amorphous InGaZnO4 of low density (5.53 g/cm³), O atom (bonded to 2 Ga and 1 Zn; 3.68 Å from the defect) at an O vacancy holding two H (charge +2; as one H on metal and a hydroxyl; the missing O was bonded to 2 In and 1 Zn; nearest metals In at 2.1 Å, In at 2.1 Å, Zn at 2.6 Å, Zn at 3.6 Å and Zn at 3.6 Å) / DFT (r2SCAN) (remark: not checked against measurements; a learned potential made the glass; without the cell's charged background, about 0.2 eV higher per unit of positive charge; with the core hole its sign may differ) / initial-state oxygen 1s core-electron binding energy minus its mean value in the film without defects 0.44 eV / ΔEB(O 1s, initial state) with respect to the same site in the defect-free cell 0.21 eV